First-principles data

When interstitial B in diamond cubic Si (Fd-3m) is calculated with DD-RSH-CAM, the r_min(B–Si), charge state q = -1 is 1.94 angstrom.